r2SCAN meta-GGA run on Rh [Fm-3m], interstitial chlorine atom, ground-state configuration, Cl adjacent to 6 Rh, Cl2 gas as the Cl reservoir (remark: not checked against measurements; the small cell strains the interstitial, raising its energy) finished: solution energy (without zero-point energy) = 5.27 eV, solution energy (with zero-point energy) = 5.33 eV
r2SCAN+rVV10 + SOC run on N on As's site in free-standing monolayer arsenene (buckled honeycomb) (remark: depends on the cell's size; such values missed their lab check) finished: transition level above valence band (0/-1) = 1.96 eV, transition level below conduction band (0/-1) = -0.17 eV, transition level relative to the vacuum level (0/-1) = -3.58 eV
scalar-relativistic CCSD(T) run on Se + Pb system (two neutral atoms in free space), lowest electronic state found, classical scattering, repulsive part of the potential, vs. center-of-mass energy (remark: not checked against measurements) finished: momentum-transfer cross section (at 100 eV) = 5.15 Å², momentum-transfer cross section (at 300 eV) = 3.34 Å², momentum-transfer cross section (at 1000 eV) = 1.92 Å²
ωB97M-V/SMD//B3LYP-D4 with no outer waters run on aqueous [Ta(O2)3(H2O)2]⁻, distorted dodecahedral, singlet, ligand bound by 6 O; ligand, in any protonation state: peroxide finished: HOMO energy = -8.852 eV, LUMO energy (may be a diffuse state) = 0.730 eV, continuum solvation energy = -439.9 kJ/mol, dipole moment (about the center of mass) = 16.03 D
rev-vdW-DF2 run on SiCl2F2(a) → SiClF2(a) + Cl(a) on the Si-terminated (111) face of CoSi2 (remark: not checked against measurements) finished: reaction energy (each species adsorbed separately) = -0.78 eV
r2SCAN+rVV10 run on isolated Cd atom on substrate-free 1H-WSe2 single layer with a through-thickness Se divacancy, one Se atom missing from each face at the same lateral site, adsorption configuration, supercell of 79 atoms excluding the adatom finished: highest filled level relative to the vacuum (on the atom's side) = -5.33 eV, lowest empty level relative to the vacuum (on the atom's side) = -4.18 eV
HSE06 hybrid DFT run on N_O in a-InGaZnO4, O site with Ga–O = 1.83 Å and Zn–O = 1.93, 1.96 Å before defect formation (remark: a learned potential made the glass; not checked against measurements, and a related check on crystals missed; one site in one model) finished: reaction energy of filling the O vacancy (negative if favourable) (from ½N2, charge 0 when empty and -1 when filled, Fermi level at the conduction band minimum) = 0.28 eV, reaction energy of filling the O vacancy (negative if favourable) (from ½N2, charge +2 when empty and -1 when filled, Fermi level at the conduction band minimum) = 0.89 eV
r2SCAN on r2SCAN+rVV10 geometries run on clean (110) surface of RuAl, intact adsorbed MoCl5, surface coverage 1.00 nm⁻² (remark: at best metastable, as a reacted form is lower) finished: work function with the adsorbate = 5.87 eV
r2SCAN+rVV10 run on Cu(111) (clean surface), reaction [C4H9O3P]H* + RuO4 → [C4H9O3P]RuO3(OH)* at a full inhibitor layer of butylphosphonic acid (bound by BuPO3H2 → PC4H10O3* + ½ H2; 5.4 per nm²), less one molecule per cell,, 1.48 nm² supercell (remark: not checked against measurements; its electronic state is in doubt; the reference layer relaxed to a lower form; the top may be a constrained point on the way into the layer) finished: transition-state energy (relative to the separated reactants) = -0.40 eV
scalar-relativistic MP2 run on Sn + Xe system (two neutral atoms in free space), lowest-energy electronic solution found, vs. two non-interacting atoms (remark: not checked against measurements) finished: interaction energy (1.4 Å apart) = 66.59 eV, interaction energy (1.5 Å apart) = 46.97 eV, interaction energy (1.6 Å apart) = 33.28 eV, interaction energy (1.8 Å apart) = 16.71 eV, interaction energy (2 Å apart) = 8.299 eV, interaction energy (2.2 Å apart) = 4.029 eV
HSE06//r2SCAN+rVV10 run on originally adsorbate-free Ge(100) with buckled dimer rows in p(2×2) order, with 1.6 HBr nm⁻² added by adsorption, 1.28 nm² surface cell (remark: r2SCAN+rVV10 missed its lab check on level shifts) finished: shift of the vacuum level from the unmodified surface (against the potential deep in the slab) = 0.47 eV
HSE06 ΔSCF on r2SCAN geometries run on rutile SnO2 [P4_2/mnm], niobium substitutional on tin next to an indium substitutional on tin, charge 0, atom: Nb with 6 O at 1.91 to 2.05 Å, part of the defect (remark: such values missed their lab check, which had only other elements) finished: core-level Nb 3d binding-energy shift (relative to Nb on Sn's site at charge +1) = -0.62 eV
DFT (PBEsol) run on interstitial B in a stack of orthorhombic Hf0.5Zr0.5O2 between TiN(111) electrodes with 5.6 more O per nm², 1.6 Å from the terminating plane of the electrode at interface 1, density per area 6.3×10¹³ cm⁻² (remark: one site in one model; the defect moves or rebonds away from this site) finished: number of Bader electrons that the electrode gains from the defect = -0.12, Bader charge of the B atom = -0.83 e
transition-state theory on rev-vdW-DF2//r2SCAN+rVV10 run on W(110) (clean surface), reaction Hf(NMe2)4 → C8H23HfN4* + H* (by C-H scission; Hf(NMe2)4 = tetrakis(dimethylamido)hafnium) at a full inhibitor layer of butanethiol (bound by BuSH → C4H9* + S* + ½ H2; 2.7 per nm²), less one molecule per cell,, 10 Pa gas pressure, 1.48 nm² cell (remark: not checked against measurements; an unconfirmed saddle; with estimated vibrations) finished: Arrhenius activation energy of the reaction from the adsorbed state (250 °C) = 0.49 eV, log10 of the rate constant of the reaction from the adsorbed state in s⁻¹ (250 °C) = 8.4, log10 of the reverse rate constant in s⁻¹ (250 °C) = 6.9, log10 of the reaction probability per collision (250 °C) = -5.3
ωB97X-D3(BJ) run on gaseous IF5⁻, doublet, anion of: iodine pentafluoride finished: zero-point energy = 0.206 eV, lowest harmonic wavenumber = 28 cm-1, highest harmonic wavenumber = 554 cm-1
ωB97M-V//ωB97X-D3(BJ) run on anion dissociation (WI2⁻ → WI + I⁻, gas phase) (remark: not checked against measurements) finished: dissociation energy at 0 K = 2.54 eV
PBE0-D3(BJ)/SMD//B3LYP-D4 with no outer waters run on aqueous conversion of [Sn(H2O)6]⁴⁺ (octahedral, singlet) to [Sn(H2O)7]⁴⁺ (capped trigonal prismatic, singlet), atom balance closed with H2O(liq) (remark: not checked against measurements) finished: standard Gibbs energy change at 25 °C = 12.5 kJ/mol
r2SCAN meta-GGA run on a-InGaO (In:Ga = 1:1), O atom (bonded to 2 In and 1 Ga; 3.32 Å from the defect) at interstitial H (charge -1; as H on metal; nearest metals In at 1.8 Å, Ga at 2.7 Å, In at 2.8 Å, Ga at 2.9 Å and Ga at 3.1 Å) (remark: such values missed their lab check; a learned potential made the glass; usually not the lowest form at this charge) finished: quadrupole coupling C_Q of ¹⁷O = 5.57 MHz, field-gradient asymmetry η = 0.12
r2SCAN+rVV10 run on Si(100)-(2×1), with one H on each dimer atom, etch step H2O2(g) → H2O (near the surface, with no covalent bond to it) + O (on a further Si and its neighbour Si), with the surface's Si-Si parted (the first reaction of H2O2 near the Si-Si dimer bond of (*Si)2(*SiH)SiH; biaxially strained by +2%), 1.23 nm² cell (remark: this method missed its lab check on barriers; another bond may react more easily) finished: activation barrier (from the adsorbed state) = 0.75 eV, transition-state energy (relative to the separated reactants) = 0.45 eV, reverse barrier = 5.49 eV, overall barrier (largest rise from any state to a later one) = 0.75 eV
r2SCAN-D4//ωB97X-D3(BJ) run on the gas-phase dissociative ionization e⁻ + RhOF2 → RhF2 + O⁺ + 2 e⁻ (remark: not checked against measurements) finished: thermochemical threshold energy at 0 K = 17.48 eV
r2SCAN+rVV10 run on polar Pca2₁ phase of ZrO2 with 3.12 cat.% Ca and compensating vacancies on 1.56% of O sites, cell and ions relaxed to zero stress, single Zr31CaO63 SQS cell, single-domain state, 1 along the long axis, 3 along P measured from the fluorite phase (remark: not checked against measurements) finished: piezoelectric constant d33 = -2.3 pm/V, piezoelectric constant d31 = -1.5 pm/V, piezoelectric constant d32 = -3.6 pm/V, piezoelectric constant d15 = -2.5 pm/V, piezoelectric constant d24 = 8.3 pm/V, piezoelectric constant d33,f of a clamped film (along c) = -4.03 pm/V
r2SCAN+rVV10 run on β-phase ZrF4(-111), reaction Zr* + F* + SiCl4(g) → ZrCl* + SiFCl3(g) at a top Zr atom (originally bonded to 6 F), 1.80 nm² surface cell (remark: not checked against measurements) finished: reaction energy of the ligand's uptake = -0.27 eV
r2SCAN meta-GGA run on diamond-structure Ge (Fd-3m) in which P replaces 1.56% of the atoms (N_P = 6.8×10²⁰ cm⁻³), neutral dopants in a periodic supercell, lattice constants fixed at the undoped r2SCAN values, -43m site symmetry (remark: not checked against measurements) finished: mean nearest-neighbor distance of P = 2.431 Å, displacement of P from the lattice site = 0.00 Å, mean nearest-neighbor distance of the replaced atom in the undoped host = 2.458 Å
optB88-vdW//rev-vdW-DF2 run on CH3CH(CH3)NC(CH3)N* on Al-terminated θ-CuAl2(001) (remark: the same calculation in rev-vdW-DF2 missed its lab check) finished: formation energy (against CH4(g), NH3(g) and H2(g)) = 2.24 eV